Computed values

A neutral Al monovacancy (V_Al) (10-fold site) in CaFe₄Al₈ (I4/mmm) (periodic cell with 26 atoms) was studied in GGA-PBEsol (remark: doubtful: it relaxed to a cell whose proportions differ from the given one's by over 8%), where its electronic DOS in a window of about ±0.4 eV centered on the Fermi energy equals 0.662 states/eV per atom, its spin polarisation near the Fermi level equals -24.49 %, its total spin magnetic moment of the cell equals 10.78 μB and its maximum local spin moment equals 1.474 μB.